formula; case; theory; remark; mean Bader charge of the Si bonded to it (before the kick) [e]
β-Si3N4(10-10) (bare, then 2 N exchanged for 3 O, 6.0/nm²); recoil ejection of SiO from the surface, collective kick of the SiO unit (shared ligands in) along the surface normal, outward, 3 Si–O and 1 O–Si bonds to the surface, Si at −2.42 Å relative to the highest atom, 1.32 nm² cell, 0 K; r²SCAN; -; 3.19
(110)-oriented Si slab with one Si-H bond per top atom, to which 0.8 HCl per nm² is then added; recoil ejection of H from the surface, momentum imparted along the outward normal to the topmost atom, H, held to the surface by 1 H-Si bond, 1.25 nm² surface cell at 0 K; r²SCAN; Bader's method divides the host's own bonds unreliably; 1.34